| Compound | Space group | Case | Method | Remark | Result |
|---|---|---|---|---|---|
| ordered GaP0.5As0.5 | P3m1 | applied [11-20]–[1-100] shear of +1.12% | MACE-MPA-0+D3(BJ) (machine-learned potential) | - | E(ε) − E(0) 0.305 meV atom⁻¹; shearing stress 0.402 GPa |
| Hf2WPt | Fm-3m | - | PBEsol | - | elastic tensor component C44 89.29 GPa; free-carrier plasma energy averaged over all directions 2.996 eV; direction-averaged ρλ 28.73 10⁻¹⁶ Ω m²; polycrystalline Poisson's ratio ν (Hill average) 0.310; longitudinal acoustic velocity (polycrystalline average) 4.253 km s⁻¹; transverse elastic wave velocity in the polycrystal 2.230 km s⁻¹ |
| ScTl2InCl6 | R3 | - | PBEsol | - | unit cell dimension a 7.555 Å; c-axis lattice parameter 18.51 Å; theoretical density 4.253 g/cm³; mean nearest-neighbour distance 2.669 Å; shortest Tl nearest-neighbour distance 3.142 Å; maximum first-shell bond length around thallium 3.228 Å |
| HfCuGa | P-6m2 | - | WC | - | calculated Eg 0.00 eV |
| ordered Ga2Se2.5S0.5 | Cm | - | PBEsol | doubtful | harmonic mean of the directional hole effective masses 0.786 m_e |
| Li2CdPbO4 | I-42m | - | r2SCAN | doubtful: it relaxed to a cell whose proportions differ from the given one's by over 8% | cell volume per atom 12.6 Å³/atom |
| ScAgPdIn | F-43m | - | r2SCAN | - | cell volume per atom 18.2 Å³/atom |
| Ge8SSe3Te4 | R-3m | - | HSE12s+SOC | - | calculated Eg 0.32 eV |
| Sr2AuO2Br | R-3m | - | r2SCAN | - | unit cell dimension a 4.072 Å; c-axis lattice parameter 29.07 Å; theoretical density 5.778 g/cm³; mean nearest-neighbour distance 2.355 Å |
| B35 iron monogermanide | - | -3.6% [1-100] uniaxial strain | PBEsol+DMFT | - | largest long-lived d-shell local moment in the paramagnetic state 1.512 μB; largest instantaneous d-shell magnetic moment 2.133 μB |
| NiCuSn4 | P4/mmm | - | r2SCAN | without LO-TO splitting | highest phonon wavenumber at q = 0 (without LO–TO splitting) 169 cm⁻¹ |
| cuprous aluminum tetrabromide | I-4 | - | PBEsol | - | incompressibility 9 GPa |